Calculated properties

r²SCAN+rVV10 gives a surface Mo atom (bonded to H and 10 Mo, and to 2 C and Ru of the adsorbate; 0.1 Å above the adsorbate-free surface's top heavy atom) beside intact adsorbed (benzene)(1,3-cyclohexadiene)ruthenium on adsorbate-free Mo (110) facet (coverage 0.89 per nm²) (remark: partly dissociated, with a bond stretched by over 18%) a Mo-H bond distance of 2.02 Å, a length of the shortest molybdenum–molybdenum bond of 2.67 Å, a Mo-Mo bond length (max) of 3.35 Å, a d_min(Mo_surf–C_ads) of 2.29 Å, a Mo-C bond length to adsorbate (max) of 2.33 Å and a distance from surface Mo to the bonded Ru atom of the adsorbate of 2.87 Å.